Computed values

PBEsol0 run on Cd3ZnS4 (space group P-43m), at 6 GPa finished: calculated smallest valence-to-conduction band gap at the same k-point = 3.052 eV
HSEsol run on monoclinic Sn2GeSiO8 (space group C2/m, monoclinic) finished: calculated smallest valence-to-conduction band gap at the same k-point = 3.295 eV
DFT (LDA) run on tetragonal Pb3ZrTi2O9 (space group P4/mmm, tetragonal) finished: calculated smallest valence-to-conduction band gap at the same k-point = 1.510 eV
SCAN run on tetragonal CaSrSn2O6 (space group P4/mmm, tetragonal) finished: calculated smallest valence-to-conduction band gap at the same k-point = 2.342 eV
DFT-PBEsol run on Zr3TiO8 (space group I-42m) finished: calculated smallest valence-to-conduction band gap at the same k-point = 3.407 eV
DFT-HSE06 run on SiC (space group R3m) finished: calculated smallest valence-to-conduction band gap at the same k-point = 2.876 eV [expt.: SiC (3C, F-43m): smallest direct gap = 6.0 eV (298 K)]
DFT-PBE run on alpha-lead fluoride (space group Pnma, orthorhombic) finished: calculated smallest valence-to-conduction band gap at the same k-point = 4.456 eV [expt.: PbF2 (CaF2 type, Fm-3m): band gap = 5.0 eV (approximate)]
DFT-PBEsol run on TaO2F (space group P4/mmm), -3.6% uniaxial strain along [001] finished: calculated smallest valence-to-conduction band gap at the same k-point = 2.438 eV [expt.: unstrained TaO2F (Pm-3m): optical gap = 4.1 eV (powder, diffuse reflectance)]